IrPt7 (Fm-3m), neutral Pt vacancy (next to 12 Pt), 32-atom cell; PBEsol; DOS near E_F (about ±0.4 eV): 1.455 states/eV per atom
orthorhombic Rh2Si2U (Fmmm), neutral U vacancy defect (v_U), supercell size: 30 atoms, reference: pure elements; SOGGA (remark: doubtful: it includes the strain energy of another functional's geometry); E_form: 3.41 eV